W3MoSe12 in P4 was studied in PET-MAD-S 1.6 (machine-learned potential), where its average volume per atom equals 29 Å3/atom.